First-principles data

r2SCAN predicts that Bi2Si3O9 (space group P63/m) (+2.4% uniaxial strain along [1-100], other dimensions held) has an electron effective mass of 0.86 m_0.

PBEsol predicts that Na₃TaSe₄ (space group I4̄2m, No. 121) has an electron effective mass of 0.96 m_0.

HLE17 predicts that AgAlGeO₄ (space group I4̄, No. 82) (+2.4% equibiaxial strain in (001)) has an electron effective mass of 0.58 m_0.

PBEsol predicts that KRbCd₂Ir₂Cl₁₂ (space group C2, No. 5) (+1% [100] uniaxial strain) (remark: doubtful) has an electron effective mass of 4.58 m_0.

HSE06 gives CsTiSe₂ (space group C2/c, No. 15) (-1% equibiaxial strain in (100)) (remark: doubtful) an electron effective mass of 1.73 m_0.

PBEsol+D3(BJ) gives ordered ZnS₀.₅Te₀.₅ (space group I4̄2d, No. 122) an electron effective mass of 0.12 m_0.

LMBJ predicts that Mg7ZnO8 (space group R-3m) has an electron effective mass of 0.63 m_0.

PBEsol predicts that Bi₂TeO₆ (space group Aea2, No. 41) (-1.5% equibiaxial strain in (001)) has an electron effective mass of 0.46 m_0.